DFT results

Formula	System	Functional	Remark	Proportion of the band due to the named motion [%]
α-cristobalite SiO2(101) with 4.9 single silanols per nm²	band of the rock of CH2 bonded to C and O (mixed with the O-C stretch of CH2 bonded to C and O; the 2nd highest in wavenumber of 3 such; one mode per cell) at the reacting site after the step O-HfCl3* + glycol → O-HfCl2(OCH2CH2OH)* + HCl (earlier: HfCl4 binds at O-H and loses Cl as HCl), 1.6 nm² cell	r²SCAN+rVV10	the product may have lower forms	41